Simulation summary

r2SCAN+rVV10 run on non-crystalline SiO2 with 4.1 surface OH groups per square nanometer, reaction O-H* + Ta(NtBu)(NMe2)3 → O-Ta(NtBu)(NMe2)2* + HNMe2 (Ta(NtBu)(NMe2)3 = (tert-butylimido)tris(dimethylamido)tantalum), 1.45 nm² surface unit cell (remark: one patch of a glass that a learned potential made; the saddle may be that of another motion; the slab has a lower form) finished: Bader charge of the reacting O atom at the transition state = -1.57 e, Bader charge of the reacting H atom at the transition state = 0.52 e, Bader charge of the reacting Ta atom at the transition state = 2.46 e, Bader charge of the reacting N atom at the transition state = -1.22 e